formula, symmetry, method, average nearest-neighbor distance at the 4-coordinate Ir site [Å]
Rb4IrO4, C2/m, r2SCAN, 1.927